Calculated properties

1. ZrS2 (P6_3mc, no. 186), 2D form, number of layers: 1: LDA electron affinity 5.58 eV
2. SnCdO3 (Pnma, no. 62), (001)-oriented surface, 11.0 Å thick layer: PBEsol surface energy 1.24 J/m²
3. AlBN2, film, in (11-20) orientation,, ~9 Å slab cut parallel to the {110} planes of the cubic parent structure: PBE+D3(BJ) electron affinity 2.55 eV
4. AgTe2Se (I4/mmm): r²SCAN+D4 calculated band gap E_g 0.00 eV
5. CuO (P4_2/mmc, no. 131), H-on-O substitution (HO), 1/16 substitution: WC D(E) averaged from about 0.4 eV below to about 0.4 eV above E_F 0.519 states/eV per atom
6. As2Se3, Sb substituting for Se (site 3 of 3) in a sheet, 1 in 18: PBE (remark: doubtful) E_vac − E_F 5.01 eV
7. Sn2GeSiO8 (Imm2), Sb substituting for Sn (site 1 of 2), 1 in 8: PBEsol (remark: doubtful) substitutional energy 1.85 eV
8. Y2TaNbO8 (C2), Zr substituting for Y (site 2 of 2), 1 in 4: r2SCAN net spin magnetisation per cell 1 Bohr magnetons, largest on-site spin moment 0.381 Bohr magnetons